Simulation summary

SnFeLaSrO6 (Pc)
functional: r2SCAN
remark: not the ground state
electron effective mass m*: 1.60 mₑ

C22H24O4 (P-1)
functional: HSE06+D3(BJ)
remark: doubtful: the cell isn't fully relaxed
electron effective mass m*: 3.25 mₑ

W3Se5Te (Cm)
functional: rev-vdW-DF2
remark: doubtful
electron effective mass m*: 0.50 mₑ

GaCuSiTe4 (I-4)
functional: rSCAN
electron effective mass m*: 0.39 mₑ

C10H4Cl5NO2S (P-1), -3% uniaxial strain along [001]
functional: r2SCAN+D3(BJ)
electron effective mass m*: 3.96 mₑ

tetraphosphorus nonasulfide (P2_1/c), ε_[100] = +1%, uniaxial
functional: r2SCAN+D4
remark: doubtful
electron effective mass m*: 1.68 mₑ

cubic KCdF3 (Pm-3m), on the lattice of RbCdF3
functional: PBEsol
electron effective mass m*: 0.44 mₑ

bismuth tungstate (Aea2), (001)-plane biaxial strain: -4.5%, cell clamped out of plane
functional: PBEsol
remark: doubtful
electron effective mass m*: 1.20 mₑ

TiP2O6F2 (P-3)
functional: LDA+U
remark: doubtful
electron effective mass m*: 1.91 mₑ

AgSrBaP (F-43m)
functional: HLE17
electron effective mass m*: 0.21 mₑ

C7H3F2N (P21/m), at 6 GPa
functional: HSE06+D3
electron effective mass m*: 3.44 mₑ

SnZrO3 (P4mm), +1% uniaxial strain along [110], other dimensions held
functional: r2SCAN
electron effective mass m*: 0.34 mₑ

Bi4PtNi3Ti3 (Cm)
functional: r2SCAN
electron effective mass m*: 0.63 mₑ

C2H6Cd (P2_1/c)
functional: r2SCAN+D3(BJ)
electron effective mass m*: 0.99 mₑ

orthorhombic GeS (Pnma), +1.8% shear strain between [100] and [010]
functional: rev-vdW-DF2
electron effective mass m*: 0.26 mₑ

potassium tantalate (Pm-3m)
functional: LDA (VWN)
electron effective mass m*: 0.38 mₑ
measured: electron mass = 0.8 m_e (perovskite, density-of-states, Seebeck coefficient)

Cu4Ba4TeSSe4 (P-1)
functional: PBEsol
electron effective mass m*: 0.24 mₑ

SiHBr3 (P6_3)
functional: r2SCAN+D3(BJ)
electron effective mass m*: 0.92 mₑ

C4H8CuN2O4 (P2_1/c), at a pressure of 2 GPa
functional: r2SCAN+D3(BJ)
remark: doubtful
electron effective mass m*: 4.60 mₑ

Mg6Pb2Se4Te3S (Fmm2), -1% isotropic strain within the (001) plane
functional: r2SCAN
electron effective mass m*: 0.40 mₑ

germanium tetrabromide (I-42m), at a pressure of 6 GPa
functional: r2SCAN+D3(BJ)-ATM
electron effective mass m*: 0.63 mₑ

cesium tetrafluoroantimonate(III) (C2)
functional: HSE06
electron effective mass m*: 1.26 mₑ

C20H46N2O2Zn2 (P-1)
functional: rVV10
remark: doubtful: the cell isn't fully relaxed
electron effective mass m*: 1.20 mₑ

chalcopyrite magnesium silicon nitride, -2.4% isotropic strain within the (001) plane
functional: LAK
electron effective mass m*: 0.42 mₑ

Sn4GeS4Se6 (P3m1)
functional: r2SCAN+D3(BJ)
electron effective mass m*: 0.54 mₑ

C20H16Br2 (P-1), at a pressure of 3 GPa
functional: vdW-DF3-opt1
electron effective mass m*: 1.41 mₑ

C4Cl3CoO4Si (R3), -1.5% uniaxial strain along [11-20]
functional: r2SCAN+D3(BJ)
electron effective mass m*: 6.56 mₑ

cubic perovskite lead metastannate
functional: PBEsol
electron effective mass m*: 0.24 mₑ

C2H5N3O3 (Cc)
functional: rVV10
electron effective mass m*: 2.28 mₑ

Al2Ca2Te5 (P-3m1)
functional: HLE16
electron effective mass m*: 0.23 mₑ

YIrF6 (R-3)
functional: PBEsol
remark: doubtful
electron effective mass m*: 1.15 mₑ

Al7N3Sb2As2 (P1)
functional: PBEsol
remark: doubtful
electron effective mass m*: 0.40 mₑ